Formula  Space group  Functional  Energy of mixing from Cs2CdSbH and Cs2ZnSbH in the P21/m structure [meV/atom]
Cs₄ZnCdSb₂H₂  Pm, #6  AM05  3.689